First-principles data

At the PET-MAD-S 1.6 (machine-learned potential) level, HfZrGe4Si2O16 (C2/m) (-1.5% biaxial strain in the (001) plane) shows a cell volume per atom of 9.6 Å³/atom.
According to DFT-PBEsol, tetragonal SrMnBi2 (I-4m2) (+1.5% uniaxial strain parallel to [110]) has a lattice parameter a of 4.537 angstrom, a lattice constant c of 22.18 angstrom, a D_calc of 8.157 g cm⁻³, a mean nearest-neighbor separation of 3.045 angstrom, a shortest bond length from Mn to its first coordination sphere of 2.785 angstrom and a distance from Mn to its farthest first-shell neighbor of 2.785 angstrom.